| formula | symmetry | method | result |
|---|---|---|---|
| monoclinic As1 P1 Sb2 | Pm | r2SCAN+rVV10 | NN Sb–P separation 2.61 angstrom; NN Sb–As separation 2.72 angstrom |
| triclinic Mn1 Ni3 O12 Y4 | P-1 | r2SCAN+U | energy above the ground-state hull 0.0 meV atom⁻¹; crystallographic density Dx 6.03 g/cm^3 |
| Ag3InBr2F6 | C2/m | r²SCAN | E_f -1.50 eV/atom |
| monoclinic C2 Y1 | C2/m | r²SCAN | stiffness matrix element C44 14.0 GPa; stiffness matrix element C55 69.5 GPa; stiffness matrix element C66 82.7 GPa; stiffness matrix element C15 -32.8 GPa; stiffness matrix element C25 -15.0 GPa; stiffness matrix element C35 56.3 GPa |
| HfZrCo | Ima2 | r²SCAN | logarithmic derivative of the magnetic moment with respect to volume 5.27; bulk modulus B 119 GPa |
| monoclinic Ag1 In1 Mo1 O5 | C2/c | r²SCAN | electron density-of-states effective mass 1.1 m0; conduction-band effective DOS at 300 K 3.1e+19 cm^-3; E_CB2 − E_CB1 0.66 eV; mh 6.3 m0; mdh* 9.3 m0; Nv at 300 K 7.1e+20 cm^-3 |
| tetragonal F6 Fr3 Lu1 | I4/m | r²SCAN | E_f -3.49 eV/atom |
| KPu(PO4)2 | C2/m | r²SCAN | magnetization 0.18 T |